First-principles data

MgWRh2 (P4/mmm), (110) surface, 10.1 Å film by HISS => electronic density of states near the Fermi level (within about 0.2 eV) 0.436 states/eV per atom
chromium monogermanide(10-10) (P6/mmm), 10.0-Å-thick slab by r2SCAN meta-GGA => electronic density of states near the Fermi level (within about 0.2 eV) 0.673 states/eV per atom
CSc3 (R-3m) by DFT (PBEsol) => electronic density of states near the Fermi level (within about 0.2 eV) 1.282 states/eV per atom, average Fermi velocity 1.543 10⁵ m/s, shear modulus (VRH average) 25.40 GPa, aggregate Young's modulus Y (VRH) 68.20 GPa, c11 152.1 GPa, c12 56.03 GPa
CGeSi6(11-20) (R3m), 5.5-Å-thick slab by r2SCAN+SOC (remark: doubtful) => electronic density of states near the Fermi level (within about 0.2 eV) 0.247 states/eV per atom
IrNiO4, (010) surface slab, thickness ≈ 12 Å, indexed as {110} in the underlying tetragonal cell by r2SCAN meta-GGA => electronic density of states near the Fermi level (within about 0.2 eV) 0.459 states/eV per atom, DOS spin polarization near E_F 3.02 %, largest atomic spin magnetic moment 1.379 μ_B
PtRu6(10-11) (R-3m), 9.3-Å-thick slab by HSE12s => electronic density of states near the Fermi level (within about 0.2 eV) 1.061 states/eV per atom
Ti2Ir (I4/mmm) by mTASK => electronic density of states near the Fermi level (within about 0.2 eV) 0.361 states/eV per atom, average Fermi velocity 5.078 10⁵ m/s
C40 tantalum disilicide(11-20) (P6422), 10.3-Å-thick slab by r2SCAN+SOC => electronic density of states near the Fermi level (within about 0.2 eV) 0.420 states/eV per atom
Au2InY, (110) surface slab, roughly 7 angstroms thick by v2-sregTM => electronic density of states near the Fermi level (within about 0.2 eV) 0.478 states/eV per atom
Cu5HfSc4(1 0 1) (P4/mmm), 9.4-Å-thick slab by MS1 => electronic density of states near the Fermi level (within about 0.2 eV) 0.866 states/eV per atom
C2Hf2NZr(11-20) (P3m1), 8.1-Å-thick slab by r2SCAN meta-GGA => electronic density of states near the Fermi level (within about 0.2 eV) 0.221 states/eV per atom
ScZrZn2 (Fm-3m) by r2SCAN+SOC => electronic density of states near the Fermi level (within about 0.2 eV) 0.833 states/eV per atom, average Fermi velocity 2.691 10⁵ m/s